Computed values

Q: What does scalar-relativistic LDA give for an isolated pair of neutral V and Co atoms (lowest electronic state found, relative to the separate atoms) (remark: not checked against measurements)?
A: The interaction energy at a separation of 0.2 Å is 11373.7 eV, the interaction energy at a separation of 0.25 Å is 6904.5 eV, the interaction energy at a separation of 0.3 Å is 4417.2 eV, the interaction energy at a separation of 0.35 Å is 2979.0 eV, the interaction energy at a separation of 0.4 Å is 2104.5 eV and the interaction energy at a separation of 0.45 Å is 1525.5 eV.

Task: estimate the scalar-relativistic MP2 result for the C + Pd system (two neutral atoms in free space) (lowest-energy electronic solution found, vs. two non-interacting atoms) (remark: not checked against measurements).
Answer: interaction energy at a separation of 1 Å 28.81 eV, interaction energy at a separation of 1.1 Å 14.40 eV, interaction energy at a separation of 1.2 Å 5.800 eV, interaction energy at a separation of 1.3 Å 0.596 eV, interaction energy at a separation of 1.4 Å -2.436 eV and interaction energy at a separation of 1.5 Å -3.919 eV

Task: estimate the scalar-relativistic LDA result for the Pt + Bi system (two neutral atoms in free space) (lowest-energy electronic solution found, vs. two non-interacting atoms) (remark: not checked against measurements).
Answer: interaction energy at a separation of 1 Å 392.6 eV and interaction energy at a separation of 1.1 Å 250.3 eV

Q: What does scalar-relativistic MP2 give for the C + V system (two neutral atoms in free space) (lowest-energy electronic solution found, vs. two non-interacting atoms) (remark: not checked against measurements)?
A: The interaction energy at a separation of 0.35 Å is 856.1 eV, the interaction energy at a separation of 0.4 Å is 616.4 eV, the interaction energy at a separation of 0.45 Å is 456.8 eV, the interaction energy at a separation of 0.5 Å is 342.1 eV, the interaction energy at a separation of 0.6 Å is 188.4 eV and the interaction energy at a separation of 0.7 Å is 102.4 eV.

Q: What does scalar-relativistic MP2 give for the Mo + Pt system (two neutral atoms in free space) (lowest-energy electronic solution found, vs. two non-interacting atoms) (remark: not checked against measurements; lacks spin-orbit coupling, which matters here)?
A: The interaction energy at a separation of 1.1 Å is 147.5 eV, the interaction energy at a separation of 1.2 Å is 89.49 eV, the interaction energy at a separation of 1.3 Å is 53.57 eV, the interaction energy at a separation of 1.4 Å is 31.16 eV, the interaction energy at a separation of 1.5 Å is 16.98 eV and the interaction energy at a separation of 2 Å is -2.783 eV.

Q: What does scalar-relativistic PBE0 give for an isolated pair of neutral Cd and Cs atoms (lowest electronic state found, relative to the separate atoms) (remark: not checked against measurements)?
A: The interaction energy at a separation of 0.35 Å is 9546.4 eV, the interaction energy at a separation of 0.4 Å is 6668.6 eV, the interaction energy at a separation of 0.45 Å is 4825.7 eV, the interaction energy at a separation of 0.5 Å is 3568.9 eV, the interaction energy at a separation of 0.6 Å is 2010.3 eV and the interaction energy at a separation of 0.7 Å is 1180.1 eV.

Task: estimate the scalar-relativistic CCSD(T) result for the V + Os system (two neutral atoms in free space) (lowest-energy electronic solution found, vs. two non-interacting atoms) (remark: not checked against measurements; lacks spin-orbit coupling, which matters here; less sure, as one determinant describes the pair poorly).
Answer: interaction energy at a separation of 1.8 Å -3.460 eV

Q: What does scalar-relativistic r2SCAN give for an isolated pair of neutral Mg and Pb atoms (lowest electronic state found, relative to the separate atoms) (remark: not checked against measurements; lacks spin-orbit coupling, which matters here)?
A: The interaction energy at a separation of 1.6 Å is 12.17 eV, the interaction energy at a separation of 1.8 Å is 5.496 eV, the interaction energy at a separation of 2 Å is 2.035 eV, the interaction energy at a separation of 2.2 Å is 0.252 eV, the interaction energy at a separation of 2.4 Å is -0.607 eV and the interaction energy at a separation of 2.6 Å is -0.956 eV.